Simulation summary

When BaCuBi (I41md) is calculated with MACE-MPA-0 (machine-learned potential), the lowest optical phonon at the zone centre (negative if imaginary) is 44.23 cm⁻¹.